Computed values

Calculations on outward H diffusion at Ru(10-10) (1.4 H nm⁻², initial state: lowest-energy site 2.15–4.3 Å deep, final state: lowest-energy site ≤ 2.15 Å deep) with RPBE on rescaled rev-vdW-DF2 geometries yield a ZPE-uncorrected overall barrier of 0.68 eV.